Computed values

Calculations on tricarbonyl(trimethylenemethane)ruthenium adsorbed on a full inhibitor layer of 1,2-ethanedithiol (bound by ethanedithiol → C2H5S2* + ½ H2; 3.4 per nm²), less one molecule per cell, on bare TiN(100) (1.78 nm² cell) with optB88-vdW//r²SCAN+rVV10 (remark: not checked against measurements; the reference layer relaxed to a lower form) yield an adsorption energy of the intact molecule, negative when bound of -1.00 eV.

With rev-vdW-DF2//r²SCAN+rVV10, we obtain for an inhibitor layer of hexafluoroacetylacetone (enol) (bound by Hhfac + OH* → C5HO2F6* + H2O) on amorphous HfO<sub>2</sub> surface bearing 6.7 OH groups per nm² (1.19 nm² periodic slab model) (remark: r2SCAN+rVV10 missed its lab check on layers' densities and losses; one patch of a glass that a learned potential made) a saturation coverage, until sites run out or further molecules gain over 0.8 eV less than the first of 2.5 molecules per nm².

Calculations on the reaction HfCl4 → HfCl3* + Cl* at a full inhibitor layer of octylphosphonic acid (bound by OctPO3H2 → PC8H18O3* + ½ H2; 5.4 per nm²) on bare W(110) (1.48 nm² cell, gas at 10 Pa) with transition-state theory on rev-vdW-DF2//r²SCAN+rVV10 (remark: not checked against measurements; a higher saddle may lie on the way; from a constrained structure, not a true saddle; includes a rearrangement of the surface; the inhibitors move aside, over an unknown barrier; with estimated vibrations) yield an Arrhenius activation energy E<sub>a</sub> with the adsorbed state as initial state, T = 250 °C of 2.38 eV, a base-10 logarithm of the unimolecular rate constant from the adsorbed state in s⁻¹ at 250 °C of -11.6 and a log10 of the reaction probability per surface collision at 250 °C of -25.0.

With transition-state theory on ωB97M-V//r²SCAN+rVV10, we obtain for the reaction Si-H* + Hf(NEtMe)4 → Si-NEtMe* + HfH(NEtMe)3 (Hf(NEtMe)4 = tetrakis(ethylmethylamido)hafnium) on (101)-oriented α-cristobalite SiO<sub>2</sub> with surface Si–H species at an areal density of 4.9 nm⁻² (1.63 nm² surface unit cell, gas-phase pressure of 10 Pa) (remark: r2SCAN+rVV10 missed its lab check on sticking probabilities; an unconfirmed saddle; with estimated vibrations) a base-10 logarithm of the per-site net rate in s⁻¹ at 150 °C, assuming no competing reactions of -2.6, a base-10 logarithm of the per-site net rate in s⁻¹ at 250 °C, assuming no competing reactions of -3.3, a base-10 logarithm of the per-site net rate in s⁻¹ at 350 °C, assuming no competing reactions of -3.7 and a base-10 logarithm of the per-site net rate in s⁻¹ at 450 °C, assuming no competing reactions of -4.0.

With r²SCAN+rVV10, we obtain for the reaction Ru(dmpd)2 → C14H21Ru* + H* (by C-H scission; Ru(dmpd)2 = bis(2,4-dimethylpentadienyl)ruthenium) at a full inhibitor layer of (dimethylamino)trimethylsilane (bound by SiMe3(NMe2) → SiC5H14N* + ½ H2; 1.9 per nm²) on bare ruthenium(0001) (1.57 nm² periodic slab model) (remark: not checked against measurements; an unconfirmed saddle; the inhibitors move aside, over an unknown barrier) a transition-state energy relative to the adsorbed state of 1.27 eV.

Calculations on Co(CO)3(NO) adsorbed on a full inhibitor layer of butanethiol (bound by BuSH → C4H9S* + ½ H2; 6.1 per nm²), less one molecule per cell, on bare copper(111) (1.48 nm² periodic slab model) with optB88-vdW//r²SCAN+rVV10 (remark: not checked against measurements) yield an adsorption energy of the intact molecule, negative when bound of -0.64 eV.